{"formula": "HfCrNO", "sg": "R3m, No. 160", "case": "at the lattice parameters of HfTiNO", "xc": "LAK", "density of states within about 0.2 eV of the Fermi level [states/eV per atom]": 0.362, "mean Fermi velocity [10⁵ m/s]": 2.940, "spin polarisation near the Fermi level [%]": -90.23, "largest spin moment on one atom [μB]": 1.393}
{"formula": "ordered Sn0.5Si0.125Ge0.375", "sg": "Cm, No. 8", "case": "(001) biaxial strain, ε = +3%", "xc": "optB88-vdW", "density of states within about 0.2 eV of the Fermi level [states/eV per atom]": 0.125, "energy relative to the unstrained cell [meV/atom]": 13.80, "mean in-plane stress, positive in tension [GPa]": 2.300}
{"formula": "GaSbAs2", "sg": "P-4m2, No. 115", "case": "at the lattice parameters of GaAlAs2", "xc": "PBE", "density of states within about 0.2 eV of the Fermi level [states/eV per atom]": 0.554, "mean Fermi velocity [10⁵ m/s]": 6.103}
{"formula": "CSi3", "sg": "C2/m", "xc": "SCAN", "density of states within about 0.2 eV of the Fermi level [states/eV per atom]": 0.070}
{"formula": "Ga2SeTe2", "sg": "R-3m", "xc": "r2SCAN+rVV10", "density of states within about 0.2 eV of the Fermi level [states/eV per atom]": 0.317}
{"formula": "HfNbN2", "sg": "P-6m2, No. 187", "xc": "rSCAN", "density of states within about 0.2 eV of the Fermi level [states/eV per atom]": 0.341, "mean Fermi velocity [10⁵ m/s]": 4.589}
{"formula": "PtAg2", "sg": "I4/mmm, No. 139", "xc": "PBE", "density of states within about 0.2 eV of the Fermi level [states/eV per atom]": 0.422, "mean Fermi velocity [10⁵ m/s]": 8.082, "Drude plasma energy (mean over directions) [eV]": 7.023, "Drude plasma energy (in the basal plane) [eV]": 7.470, "Drude plasma energy (along c) [eV]": 6.031, "resistivity times mean free path, ρλ (mean over directions) [10⁻¹⁶ Ω m²]": 9.174}
{"formula": "ZrTiC", "sg": "R3m", "xc": "PBEsol", "density of states within about 0.2 eV of the Fermi level [states/eV per atom]": 0.562, "mean Fermi velocity [10⁵ m/s]": 3.170}
{"formula": "SnGe6Pb", "sg": "P3m1, No. 156", "xc": "r2SCAN", "density of states within about 0.2 eV of the Fermi level [states/eV per atom]": 0.083}
{"formula": "BiGaAsSb", "sg": "R3m, No. 160", "xc": "PBE", "density of states within about 0.2 eV of the Fermi level [states/eV per atom]": 0.575}
{"formula": "ZnCTe2", "sg": "R3m", "case": "on the lattice of HgCTe2", "xc": "LDA", "density of states within about 0.2 eV of the Fermi level [states/eV per atom]": 0.409, "mean Fermi velocity [10⁵ m/s]": 5.177}
{"formula": "TaS2", "case": "isolated sheet, under an in-plane biaxial strain of +3%", "xc": "PBEsol+SOC", "density of states within about 0.2 eV of the Fermi level [states/eV per atom]": 0.574}
{"formula": "TiRu", "sg": "Pm-3m", "case": "on the lattice of HfRu", "xc": "r2SCAN", "density of states within about 0.2 eV of the Fermi level [states/eV per atom]": 0.226, "mean Fermi velocity [10⁵ m/s]": 6.227, "shear modulus (Hill average) [GPa]": 76.85, "Young's modulus (Hill average) [GPa]": 188.1, "elastic constant C11 [GPa]": 276.2, "elastic constant C12 [GPa]": 32.11}
{"formula": "MoNbTe4", "sg": "P-6m2, No. 187", "xc": "rev-vdW-DF2", "density of states within about 0.2 eV of the Fermi level [states/eV per atom]": 0.582}
{"formula": "WMoSi4", "sg": "C2/m", "case": "+2% uniaxial strain along [100]", "xc": "RPBE", "remark": "doubtful: the average over energy may be far from the value at the Fermi level itself, and can even change the other way", "density of states within about 0.2 eV of the Fermi level [states/eV per atom]": 0.100}
{"formula": "K2BiNbO6", "sg": "P4/mmm, No. 123", "case": "under 10 GPa pressure", "xc": "PBEsol", "remark": "doubtful", "density of states within about 0.2 eV of the Fermi level [states/eV per atom]": 0.069}
{"formula": "Hf2ZrSe4Te2", "sg": "C2/m, No. 12", "case": "(100) biaxial strain, ε = +3.6%", "xc": "PBEsol", "remark": "doubtful", "density of states within about 0.2 eV of the Fermi level [states/eV per atom]": 0.136}
{"formula": "Ag3In3Sn2", "sg": "Pmm2, No. 25", "xc": "PBE", "density of states within about 0.2 eV of the Fermi level [states/eV per atom]": 0.375}
{"formula": "ordered Sn0.25Si0.75", "sg": "P21/m, No. 11", "xc": "LDA", "density of states within about 0.2 eV of the Fermi level [states/eV per atom]": 0.200}
{"formula": "Si4C3Ge", "sg": "P3m1, No. 156", "xc": "rVV10", "density of states within about 0.2 eV of the Fermi level [states/eV per atom]": 0.211}
{"formula": "InBAsSb", "sg": "Pmm2, No. 25", "xc": "PBE", "density of states within about 0.2 eV of the Fermi level [states/eV per atom]": 0.459, "mean Fermi velocity [10⁵ m/s]": 6.390}
{"formula": "LiAuCu", "sg": "Imma", "xc": "PBEsol", "density of states within about 0.2 eV of the Fermi level [states/eV per atom]": 0.280}
{"formula": "ScTaGa2As2", "sg": "F222, No. 22", "case": "(100) biaxial strain, ε = +1.5%", "xc": "PBE", "density of states within about 0.2 eV of the Fermi level [states/eV per atom]": 0.413}
{"formula": "Ta", "sg": "Im-3m", "xc": "PBEsol", "density of states within about 0.2 eV of the Fermi level [states/eV per atom]": 1.310, "mean Fermi velocity [10⁵ m/s]": 6.111, "shear modulus (Hill average) [GPa]": 71.74, "Young's modulus (Hill average) [GPa]": 193.1, "elastic constant C11 [GPa]": 288.0, "elastic constant C12 [GPa]": 168.7, "observed": "shear modulus = 68.9 GPa, Young's modulus = 185.7 GPa (bcc), C11 = 267 GPa (bcc), C12 = 161 GPa (bcc, single crystal, 298 K)"}
{"formula": "Nb2MnSi6", "sg": "C222", "case": "+2% biaxial strain in the (001) plane", "xc": "PBE", "density of states within about 0.2 eV of the Fermi level [states/eV per atom]": 0.250, "spin polarisation near the Fermi level [%]": -43.56, "largest spin moment on one atom [μB]": 1.084, "energy relative to the unstrained cell [meV/atom]": 11.10, "mean in-plane stress, positive in tension [GPa]": 6.367}
{"formula": "ordered Sn0.4Si0.6", "sg": "Imm2, No. 44", "case": "under +1.5% shear between [100] and [001]", "xc": "PBE+D3(BJ)", "density of states within about 0.2 eV of the Fermi level [states/eV per atom]": 0.063}
{"formula": "SnSSe", "sg": "P-3m1, No. 164", "case": "at the lattice parameters of WSSe", "xc": "r2SCAN", "density of states within about 0.2 eV of the Fermi level [states/eV per atom]": 0.460}
{"formula": "SrInSi2", "sg": "P4/mmm, No. 123", "case": "under 0.5 GPa pressure", "xc": "PBE", "density of states within about 0.2 eV of the Fermi level [states/eV per atom]": 0.438}
{"formula": "La2CoCuSb4", "sg": "P-4m2", "case": "-0.75% biaxial strain in the (001) plane", "xc": "WC", "density of states within about 0.2 eV of the Fermi level [states/eV per atom]": 0.682, "spin polarisation near the Fermi level [%]": -33.83}
{"formula": "TiMoSi2", "sg": "Pmc21", "case": "+1.5% biaxial strain in the (100) plane", "xc": "PBE", "density of states within about 0.2 eV of the Fermi level [states/eV per atom]": 0.812, "energy relative to the unstrained cell [meV/atom]": 4.374, "mean in-plane stress, positive in tension [GPa]": 3.038}
{"formula": "PtCu", "sg": "P-6m2", "xc": "PBEsol", "density of states within about 0.2 eV of the Fermi level [states/eV per atom]": 0.417, "mean Fermi velocity [10⁵ m/s]": 7.539}
{"formula": "Ga2Al2N3Sb", "sg": "Pm, No. 6", "case": "(001) biaxial strain, ε = -2.25%", "xc": "LDA", "density of states within about 0.2 eV of the Fermi level [states/eV per atom]": 0.088, "energy relative to the unstrained cell [meV/atom]": 12.16, "mean in-plane stress, positive in tension [GPa]": -6.237}